First-principles data

tetragonal LiTaN₂ (No. 122)
functional: DFT (LDA)
remark: doubtful: it includes the strain energy of another functional's geometry
energy of formation: -1.2 eV per atom